DFT results

Calculations on La2Hf2O5Se2 (I4/mmm) with r2SCAN yield a highest phonon frequency of 961 cm-1, a highest longitudinal phonon frequency at gamma of 961 cm-1, a mean phonon frequency of 262 cm-1, a Debye temperature of the mean phonon frequency of 502 K, a widest phonon gap of 100 cm-1 and a zero point energy of 48.7 meV/atom.
With r2SCAN+rVV10, we obtain for Ba2ZrTe2S2 (No. 139) (remark: may be too low, without LO-TO splitting) a highest phonon frequency of 425 cm-1.
Calculations on Zn2SiO5 (No. 44) with r2SCAN yield a highest phonon frequency of 1107 cm-1, a highest longitudinal phonon frequency at gamma of 1107 cm-1, a mean phonon frequency of 424 cm-1, a Debye temperature of the mean phonon frequency of 813 K, a widest phonon gap of 159 cm-1 and a zero point energy of 78.8 meV/atom.
With r2SCAN, we obtain for Zr4CuP (No. 124) a highest phonon frequency of 316 cm-1, a mean phonon frequency of 170 cm-1, a Debye temperature of the mean phonon frequency of 326 K, a widest phonon gap of 23 cm-1, a zero point energy of 31.6 meV/atom and an isochoric specific heat at 298 K of 0.306 J/(g K).
Calculations on Cr2TiO4 (No. 141) with r2SCAN+U yield a highest phonon frequency of 811 cm-1, a highest longitudinal phonon frequency at gamma of 801 cm-1, a mean phonon frequency of 359 cm-1, a Debye temperature of the mean phonon frequency of 689 K, a widest phonon gap of 132 cm-1 and a zero point energy of 66.8 meV/atom.
With r2SCAN, we obtain for BaCu(TeO3)2 (No. 15) a highest phonon frequency of 791 cm-1, a highest longitudinal phonon frequency at gamma of 790 cm-1, a mean phonon frequency of 308 cm-1, a Debye temperature of the mean phonon frequency of 591 K, a widest phonon gap of 78 cm-1 and a zero point energy of 57.3 meV/atom.
Calculations on brownmillerite Sr2In2O5 (Ima2) with r2SCAN yield a highest phonon frequency of 688 cm-1, a mean phonon frequency of 273 cm-1, a Debye temperature of the mean phonon frequency of 524 K, a widest phonon gap of 16 cm-1, a zero point energy of 50.8 meV/atom and an isochoric specific heat at 298 K of 0.390 J/(g K).
Experiment gives TlBr (Pm-3m) a zone-centre LO phonon of 101 cm⁻¹ (infrared reflectivity oscillator fit). Experiment gives TlBr (cubic, Pm-3m) a Debye temperature of 116 K (single crystal). With r2SCAN+rVV10, we obtain for TlBr (No. 63) a highest phonon frequency of 121 cm-1, a highest longitudinal phonon frequency at gamma of 121 cm-1, a mean phonon frequency of 59 cm-1, a Debye temperature of the mean phonon frequency of 114 K, a widest phonon gap of 0 cm-1 and a zero point energy of 11.0 meV/atom.
Calculations on Nb2CS2 (R-3m) with r2SCAN+rVV10 yield a highest phonon frequency of 603 cm-1, a mean phonon frequency of 304 cm-1, a Debye temperature of the mean phonon frequency of 582 K, a widest phonon gap of 146 cm-1, a zero point energy of 56.5 meV/atom and an isochoric specific heat at 298 K of 0.391 J/(g K).
Calculations on Mg14ZnFeO16 (No. 123) with r2SCAN+U yield a highest phonon frequency of 689 cm-1, a highest longitudinal phonon frequency at gamma of 681 cm-1, a mean phonon frequency of 384 cm-1, a Debye temperature of the mean phonon frequency of 736 K, a widest phonon gap of 0 cm-1 and a zero point energy of 71.3 meV/atom.
Calculations on K3NdAs2S8 (C2/c) with r2SCAN+rVV10 yield a highest phonon frequency of 469 cm-1, a highest longitudinal phonon frequency at gamma of 469 cm-1, a mean phonon frequency of 188 cm-1, a Debye temperature of the mean phonon frequency of 361 K, a widest phonon gap of 112 cm-1 and a zero point energy of 35.0 meV/atom.
Calculations on Na5Sn2 (No. 166) with r2SCAN yield a highest phonon frequency of 188 cm-1, a mean phonon frequency of 113 cm-1, a Debye temperature of the mean phonon frequency of 217 K, a widest phonon gap of 0 cm-1, a zero point energy of 21.0 meV/atom and an isochoric specific heat at 298 K of 0.481 J/(g K).
Calculations on SrO3 (No. 41) with r2SCAN yield a highest phonon frequency of 917 cm-1, a mean phonon frequency of 329 cm-1, a Debye temperature of the mean phonon frequency of 632 K, a widest phonon gap of 175 cm-1, a zero point energy of 61.2 meV/atom and an isochoric specific heat at 298 K of 0.580 J/(g K).
With r2SCAN, we obtain for MgCd2O3 (No. 36) a highest phonon frequency of 601 cm-1, a highest longitudinal phonon frequency at gamma of 601 cm-1, a mean phonon frequency of 305 cm-1, a Debye temperature of the mean phonon frequency of 585 K, a widest phonon gap of 45 cm-1 and a zero point energy of 56.7 meV/atom.
With r2SCAN, we obtain for NiP (No. 61) a highest phonon frequency of 394 cm-1, a mean phonon frequency of 254 cm-1, a Debye temperature of the mean phonon frequency of 487 K, a widest phonon gap of 25 cm-1, a zero point energy of 47.2 meV/atom and an isochoric specific heat at 298 K of 0.486 J/(g K).
As measured, Sr0.5Ca0.5F2 (alloy, Fm-3m) has a Debye temperature of 346 K (diffraction, X-ray Debye-Waller factor). Calculations on ordered Sr0.5Ca0.5F2 (No. 141) with r2SCAN yield a highest phonon frequency of 431 cm-1, a highest longitudinal phonon frequency at gamma of 431 cm-1, a mean phonon frequency of 235 cm-1, a Debye temperature of the mean phonon frequency of 452 K, a widest phonon gap of 0 cm-1 and a zero point energy of 43.8 meV/atom.